Formula & Symmetry & Case & Functional & Remark & Result \\
\hline
amorphous Ga-Zn-O with Ga:Zn = 1:1 & - & O atom (neighbours Ga at 1.83 Å (which has 4 O), Zn at 1.94 Å (4 O), Zn at 2.01 Å (5 O); 1.5 Å from the defect) at an O vacancy (charge +2; the missing O was bonded to 4 Zn; nearest metals Zn at 1.8 Å, Zn at 2.1 Å, Zn at 2.4 Å, Zn at 2.5 Å and Ga at 3.0 Å) & LAK with a full core hole on r²SCAN geometries & such values missed their lab check; a learned potential made the glass & O K-edge absorption onset shift relative to the same atom without the defect 0.13 eV; O K-edge XAS spectral centroid relative to that of the same atom in the absence of the defect 0.23 eV \\
diamond cubic silicon & - & point defect $\mathrm{Br_{Si}}$, +2 charge state with 1 unpaired e⁻ & r²SCAN + T-matrix & not checked against measurements; leaves out scattering by the defect's spin or reorientation; rough, as an atom is too loosely held to be harmonic & ν$_{res}$, lowest resonant scattering frequency of phonons, sharp or broad, from phase shifts 1.7 THz \\
β-gallium oxide & - & $\mathrm{N_{O}}$-$\mathrm{Sn_{Ga}}$, charge +1, spin 1/2, on the Ga site with 6 O at a mean 2.00 Å and the O site with 3 Ga at a mean 1.87 Å, about Cs symmetry, nucleus: N with 2 Ga at 1.89 Å and 1 Sn at 2.05 Å, part of the defect and with the most spin & HSE06 & - & ¹⁴N Fermi contact hyperfine constant 34.3 MHz; axial part b of the ¹⁴N hyperfine interaction (A∥ = a$_{iso}$ + 2b) 41.2 MHz; ¹⁴N NQCC 4.12 MHz; EFG asymmetry parameter η 0.23; spin density integrated over the atom's Voronoi cell 0.878 electrons; l = 0 projected spin population in the atom's PAW sphere 0.023 electrons \\
HfZrO4 & Pc & F on O's site next to Y on Zr's site, polar orthorhombic phase, Hf and Zr in alternate (001) planes, charge -1, spin 1/2, on the O site with 1 Hf and 2 Zr at a mean 2.11 Å, about C1 symmetry, nucleus: Zr with 6 O at 2.11 to 2.40 Å and 1 F at 2.19 Å, with the most spin & r²SCAN on HSE06 geometries & hardly checked against measurements for such a metal; this charge is never the stable one; the orbital term is left out, and may be large; the isotropic part lacks core polarization; in a test radical the isotropic part was over 25% off the all-electron value & ⁹¹Zr dipolar hyperfine term T (A∥ = a$_{iso}$ + 2T) -10.8 MHz \\
OH-terminated SiO$_2$(101) (α-cristobalite, single silanols, 4.9 OH nm⁻²) & - & etch step (*CH2)SiF2(CH3) + HF(g) + NH3(g) → *CH3 + NH3(g) + SiF3(CH3)(g) (HF breaking the last Si-C back bond, with NH3 as the proton's relay), lateral cell size: 1.63 nm² & r²SCAN+rVV10 & a proton is already shared or passed in the adsorbed state & change in zero-point energy on co-adsorption of the two molecules before they react 0.23 eV \\
an NbOI2-type monolayer of NbOI2 & - & at +4% strain along the halogen-bridged axis with the other axis held, uniform polarization reversal at fixed lattice & r²SCAN+rVV10 & not checked against measurements & barrier to ferroelectric switching 9.79 meV per 8-atom cell \\
hexagonal gallium nitride & - & $\mathrm{Ge_{Ga}}$-$\mathrm{In_{Ga}}$, charge +1, atom: Ge with 4 N at 1.86 to 1.89 Å, part of the defect & r²SCAN ΔSCF & such values missed their lab check & Ge 2p BE shift referenced to the germanium-on-gallium defect with charge +1 -0.05 eV; initial-state contribution to the Ge 2p core-level shift relative to substitutional Ge on the Ga site in charge state +1 -0.05 eV; Ge 2p XPS shift due to final-state effects (referenced to germanium substituting for gallium in the +1 charge state) 0.00 eV \\
a bilayer of GaSe-type Ga2SSe (S-Ga-Ga-Se from the bottom) on GaSe in AbbA BccB stacking & - & sites lettered from the bottom, anions in capitals, strained to a common lattice & optB86b-vdW & not checked against measurements & vacuum-aligned VBM (upper-side vacuum) -5.568 eV; conduction band edge E$_c$ relative to the vacuum level on the upper side -4.097 eV \\
bare Ta(110) & - & Cl atom (bonded to 3 Ta of the surface; one of 2 alike) of reacted SiHCl3 (split into ClSi (on Ta), H (on Ta) and 2 × Cl (on Ta)), coverage 0.81 per nm² & r²SCAN ΔSCF on r²SCAN+rVV10 geometries & its lab check passed, but had no case like this; other products may be lower & Cl 2p3/2 BE (vs. E$_F$, one-point calibration to experiment) 199.63 eV \\
monoclinic HfO2 & P21/c & Ti on Hf's site next to interstitial N, net spin 0 μB at charge +1 and 1 μB at charge 0, in a metastable form at charge +1 & r2SCAN & one charge is never the lowest (negative U) & configuration-coordinate difference ΔQ between the q = +1 and q = 0 equilibrium geometries 2.42 amu^½ Å; maximum ionic displacement between the +1 and 0 charge states 0.19 Å \\
atomic H adsorbed on Mo(321) precovered with 1.8 C6H6 per nm² & - & 1.67 nm² cell & RPBE//rev-vdW-DF2 & the same calculation in rev-vdW-DF2 missed its lab check on clean surfaces; the clean surface's cell may differ in width & change in adsorption energy relative to the clean surface (positive = weaker binding) 0.08 eV \\
4H-silicon carbide & P6$_3$mc, No. 186 & $\mathrm{B_{Si}}$-$\mathrm{Sc_{Si}}$, 4H polytype, charge -1, Cs symmetry, local vibrational mode: the 3rd highest of 4, in a phonon gap & r2SCAN & - & fraction of the mode's kinetic energy on a C atom 1.74 Å from the defect's B atom (larger fraction of 2 such atoms) 0.38; fraction of the mode's kinetic energy on a C atom 1.74 Å from the defect's B atom (smaller fraction of 2 such atoms) 0.22; KE(defect B)/KE(mode) 0.18 \\